First-principles data

compound & symmetry & system & method & remark & result \\
\hline
OH-terminated SiO$_2$(101) (α-cristobalite, single silanols, 4.9 OH nm⁻²) & - & etch step (*O)Si(CH3)3 + HF(g) + H2O(g) → *OH + H2O(g) + SiF(CH3)3(g) (HF breaking the last Si-O back bond, with H2O as the proton's relay), periodic slab with a lateral area of 1.63 nm² & HSE06-D3(BJ)//r2SCAN+rVV10 with a ωB97M-V cluster correction & not checked against measurements & co-adsorption energy of both molecules before reaction (negative if bound) -1.39 eV; reaction energy (from the separated reactants to the separated products) -0.04 eV; reaction energy (from the separated reactants to the adsorbed products, before desorption) -1.19 eV; desorption energy of both gaseous products 1.15 eV \\
atomic H on the Si/Ti-terminated Ti5Si3(0001) surface & - & 2.1 H atoms/nm², most stable site & BEEF-vdW on rescaled rev-vdW-DF2 geometries & the same calculation in rev-vdW-DF2 missed its lab check on pure metals & adsorption energy (H taken from gaseous ½ H2, negative if exothermic) -1.20 eV \\
amorphous In-Ga oxide (In:Ga = 3:1) & - & O atom (neighbours Ga at 1.97 Å (which has 5 O), In at 2.24 Å (4 O), In at 2.24 Å (6 O), In at 2.28 Å (5 O); 2.61 Å from the defect) at an O vacancy (charge 0; the missing O was bonded to 3 In and 1 Ga; nearest metals In at 1.7 Å, In at 2.0 Å, Ga at 2.4 Å, In at 2.7 Å and In at 3.6 Å) & LAK on r2SCAN geometries & such values missed their lab check; a learned potential made the glass & quadrupole coupling C_Q of ¹⁷O -1.32 MHz; field-gradient asymmetry η 0.84 \\
a-SiO$_2$ between two TiN(001) contacts (1.7 extra O/nm²) & - & O atom (bonded to 2 Si at 1.64 to 1.76 Å and 1 Ti at 2.17 Å; 3.0 Å from the defect's centre; 2.1 Å into the amorphous SiO2 from the electrode's outer plane) at H on O's site (2.0 Å into the amorphous SiO2 from the electrode's outer plane) in a stack & r2SCAN ΔSCF & atoms' shifts narrowly missed their lab check; one small model of the interface; the oxide's binding energies are probably too high & core-level O 1s binding energy (from the Fermi level, calibrated to one measured line) 532.73 eV \\
aqueous [As(H2PO4)2(OH)] & - & trigonal pyramidal, singlet, ligand bound by 2 phosphoryl O, protonated at phosphoryl O ×4; ligand, in any protonation state: phosphate & B3LYP-D4/C-PCM with 12 explicit outer waters & - & mean bond length from As to the ligand's phosphoryl O 1.867 Å; mean bond length from As to hydroxide 1.773 Å; number of hydrogen bonds donated to the outer waters 3; number of hydrogen bonds accepted from the outer waters 5 \\
AlN & - & calcium at the aluminum position adjacent to zirconium at the aluminum position, charge -1, spin 1/2, about Cs symmetry, nucleus: Al with 4 N at 1.87 to 1.92 Å, 3.0 Å from the atom with the most spin & PBEsol on HSE06 geometries & the isotropic part lacks core polarization & isotropic ²⁷Al hyperfine coupling a 45.2 MHz; axial ²⁷Al hyperfine coupling b (A∥ = a + 2b) 0.45 MHz \\
interstitial O near the a-Al$_2$O$_3$/a-SiO$_2$ interface & - & depth of 5.5 Å in amorphous Al$_2$O$_3$ from interface 2, 1 O neighbor(s) in charge state +2, 2 Al neighbor(s) in charge state -2 & DFT-HSE06 & one site in one model; shallow levels aren't counted; includes a wider rearrangement of the stack; the defect moves or rebonds away from this site; its depth differs with its charge & stable charge with the Fermi level at the VBM of amorphous Al2O3 2 e; stable charge with the Fermi level at the CBM of amorphous Al2O3 -2 e \\
Aurivillius-phase SrBi2Ta2O9 & Cmc21 & Mn on Bi's site & DFT-HSE06 & this method missed its lab check on levels & zero phonon line (hole capture at charge -1) 2.45 eV; relaxation energy (hole capture at charge -1) 2.18 eV; mean phonon energy (hole capture at charge -1) 39 meV; classical barrier to nonradiative capture (hole capture at charge -1) 0.01 eV \\